Simulation summary

Within r²SCAN+rVV10, HfSiTe (P4/nmm, No. 129) is found to have a formation energy from the elements of -0.81 eV atom⁻¹.
La2CrVS6 (P21/c) was studied in r2SCAN meta-GGA, where its formation energy from the elements equals -1.82 eV atom⁻¹.
C20H20MnN2O8 (P-1, No. 2) was studied in r²SCAN+rVV10, where its formation energy from the elements equals -0.39 eV atom⁻¹.
CuAs3O8 (C2/m, No. 12) was studied in r2SCAN meta-GGA, where its formation energy from the elements equals -1.08 eV atom⁻¹.
Within r²SCAN+rVV10, intermetallic La4CoBi2 (I4/mmm, No. 139) is found to have a formation energy from the elements of -0.78 eV atom⁻¹.
Within r2SCAN meta-GGA, K2LiTa6O12(PO4)3 (P1, No. 1) is found to have a formation energy from the elements of -2.88 eV atom⁻¹.
Within r2SCAN meta-GGA, Zr2TiCo4As4 (zirconium titanium cobalt arsenide) (Pm, No. 6) is found to have a formation energy from the elements of -0.66 eV atom⁻¹.
Within r2SCAN meta-GGA, LuPaO4 (P4/mmm) is found to have a formation energy from the elements of -3.98 eV atom⁻¹.
Y3Rh2Ge4 (yttrium rhodium germanide) (C2/m, No. 12) was studied in r2SCAN meta-GGA, where its formation energy from the elements equals -0.96 eV atom⁻¹.
Within r²SCAN+U, Bi2FePdO6 (bismuth iron palladium oxide) (P2_1/c, No. 14) is found to have a formation energy from the elements of -1.20 eV atom⁻¹.
Within r²SCAN+U, CuMnAm2O6 (copper manganese americium oxide) (P2_1/c, No. 14) is found to have a formation energy from the elements of -2.42 eV atom⁻¹.
intermetallic Y2Pd7Al12 (P-6, No. 174) was studied in r2SCAN meta-GGA, where its formation energy from the elements equals -0.81 eV atom⁻¹.
Within r2SCAN meta-GGA, intermetallic Hf2NbAl (P4/mmm, No. 123) is found to have a formation energy from the elements of -0.22 eV atom⁻¹.
RbAgSe (P-6m2) was studied in r²SCAN+rVV10, where its formation energy from the elements equals -0.79 eV atom⁻¹.
CaIr3Sn2 (P6/mmm) was studied in r2SCAN meta-GGA, where its formation energy from the elements equals -0.32 eV atom⁻¹.
intermetallic AuZn5Ga2 (Cm, No. 8) was studied in r2SCAN meta-GGA, where its formation energy from the elements equals -0.02 eV atom⁻¹.